Computed values

Compound & Symmetry & System & Functional & Result & expt. \\
\hline
RuCoNiSi6 & P3m1 & - & PBE & near-Fermi-level density of states (DOS, window half-width ≈ 0.2 eV) 0.370 states/eV per atom & - \\
LuGe2 & Cmmm & +2% biaxial strain in the (100) plane & optB86b-vdW & near-Fermi-level density of states (DOS, window half-width ≈ 0.2 eV) 0.424 states/eV per atom & - \\
WRe & Pm-3m & at 16 GPa & PBE+SOC & near-Fermi-level density of states (DOS, window half-width ≈ 0.2 eV) 0.808 states/eV per atom & - \\
Nb2WMo2 & I4/mmm & -4.5% uniaxial strain along [100] & revPBE & near-Fermi-level density of states (DOS, window half-width ≈ 0.2 eV) 0.545 states/eV per atom & - \\
boron monophosphide & P-6m2 & started as WC type & r²SCAN+rVV10 & near-Fermi-level density of states (DOS, window half-width ≈ 0.2 eV) 0.274 states/eV per atom; average band velocity magnitude at E_F 16.27 10⁵ m/s; energy relative to wurtzite 1444 meV/atom & - \\
TiVO4 & Cmmm & - & PBE+rVV10L & near-Fermi-level density of states (DOS, window half-width ≈ 0.2 eV) 0.473 states/eV per atom; spin polarisation near the Fermi level 99.14 %; highest spin moment of any atom 0.928 Bohr magnetons & - \\
Rb4VS4 & P-43m & - & r2SCAN & near-Fermi-level density of states (DOS, window half-width ≈ 0.2 eV) 0.579 states/eV per atom; spin polarisation near the Fermi level 100 %; highest spin moment of any atom 1.079 Bohr magnetons & - \\
zirconium(III) nitride & Fm-3m & on the lattice of NbN & revPBE & near-Fermi-level density of states (DOS, window half-width ≈ 0.2 eV) 0.300 states/eV per atom; average band velocity magnitude at E_F 10.97 10⁵ m/s & - \\
VNbCN & P3m1 & -1.5% biaxial strain in the (0001) plane & LDA & near-Fermi-level density of states (DOS, window half-width ≈ 0.2 eV) 0.472 states/eV per atom; average band velocity magnitude at E_F 3.645 10⁵ m/s & - \\
Hf2CoPtSi4 & Pm & - & LDA & near-Fermi-level density of states (DOS, window half-width ≈ 0.2 eV) 0.419 states/eV per atom & - \\
L1₁-ordered CuPt & - & on the lattice of NiPt & AM05 & near-Fermi-level density of states (DOS, window half-width ≈ 0.2 eV) 0.416 states/eV per atom; average band velocity magnitude at E_F 7.487 10⁵ m/s & - \\
Co2AgCu2 & C2/m & +2% uniaxial strain along [001] & WC & near-Fermi-level density of states (DOS, window half-width ≈ 0.2 eV) 0.918 states/eV per atom; spin polarisation near the Fermi level -65.71 %; highest spin moment of any atom 1.653 Bohr magnetons & - \\
Zn3Mn & Pm-3m & on the lattice of Ni3Mn & r2SCAN & near-Fermi-level density of states (DOS, window half-width ≈ 0.2 eV) 0.425 states/eV per atom; average band velocity magnitude at E_F 5.925 10⁵ m/s; spin polarisation near the Fermi level -18.51 %; highest spin moment of any atom 2.817 Bohr magnetons & unstrained Zn3Mn (α): ordered moment = 2.5 μB (for Mn, neutron diffraction) \\
TiNiSi2 & P4/mmm & +3% biaxial strain in the (001) plane, other dimensions held & r2SCAN & near-Fermi-level density of states (DOS, window half-width ≈ 0.2 eV) 0.461 states/eV per atom; total energy per atom referenced to zero strain 24.67 meV/atom; average in-plane normal stress (+ tensile, − compressive) 9.906 GPa & - \\
Si2CGe & P3m1 & -3.6% uniaxial strain along [0001], other dimensions held & r2SCAN & near-Fermi-level density of states (DOS, window half-width ≈ 0.2 eV) 0.166 states/eV per atom; average band velocity magnitude at E_F 4.396 10⁵ m/s; total energy per atom referenced to zero strain 21.53 meV/atom; σ (uniaxial, tension positive) -13.03 GPa & - \\
RuCoNi & C2/m & -1.5% uniaxial strain along [010] & PBEsol & near-Fermi-level density of states (DOS, window half-width ≈ 0.2 eV) 1.366 states/eV per atom; spin polarisation near the Fermi level -17.15 %; highest spin moment of any atom 1.380 Bohr magnetons; total energy per atom referenced to zero strain 2.611 meV/atom; σ (uniaxial, tension positive) -4.940 GPa & - \\
CrNbSe4 & - & two-dimensional crystal, +2.4% biaxial strain in its plane & PBEsol & near-Fermi-level density of states (DOS, window half-width ≈ 0.2 eV) 0.422 states/eV per atom; spin polarisation near the Fermi level 8.94 %; highest spin moment of any atom 2.395 Bohr magnetons; total energy per atom referenced to zero strain 8.000 meV/atom; mean in-plane stress (σ_xx + σ_yy)/2 (negative in compression) 1.425 N/m & - \\
HfTiGe2 & R-3m & - & r2SCAN & near-Fermi-level density of states (DOS, window half-width ≈ 0.2 eV) 0.234 states/eV per atom; average band velocity magnitude at E_F 4.580 10⁵ m/s & - \\
SnHgSeTe & Pmm2 & +1.5% uniaxial strain along [010] & PBE+D3(BJ) & near-Fermi-level density of states (DOS, window half-width ≈ 0.2 eV) 0.242 states/eV per atom; average band velocity magnitude at E_F 7.094 10⁵ m/s; total energy per atom referenced to zero strain 1.457 meV/atom; σ (uniaxial, tension positive) 1.172 GPa & - \\
Ca2SbPS6 & Fm-3m & - & r2SCAN & near-Fermi-level density of states (DOS, window half-width ≈ 0.2 eV) 0.421 states/eV per atom & - \\
Ru2Co2Ni & R3m & on the lattice of Fe2Co2Ni & PBEsol & near-Fermi-level density of states (DOS, window half-width ≈ 0.2 eV) 1.192 states/eV per atom; spin polarisation near the Fermi level -23.37 %; highest spin moment of any atom 1.562 Bohr magnetons & - \\
HfAlC2 & P4/mmm & - & PBE & near-Fermi-level density of states (DOS, window half-width ≈ 0.2 eV) 0.602 states/eV per atom; average band velocity magnitude at E_F 4.339 10⁵ m/s & - \\
indium(II) sulfide & F-43m & at 1.5 GPa & PBE+D3(BJ) & near-Fermi-level density of states (DOS, window half-width ≈ 0.2 eV) 0.587 states/eV per atom; average band velocity magnitude at E_F 4.574 10⁵ m/s; enthalpy relative to the C2/m phase 383.9 meV/atom & - \\
hcp elemental lithium & P6_3/mmc & +3.6% biaxial strain in the (11-20) plane & optB88-vdW & near-Fermi-level density of states (DOS, window half-width ≈ 0.2 eV) 0.487 states/eV per atom; average band velocity magnitude at E_F 8.085 10⁵ m/s; total energy per atom referenced to zero strain 4.460 meV/atom; average in-plane normal stress (+ tensile, − compressive) 0.995 GPa & - \\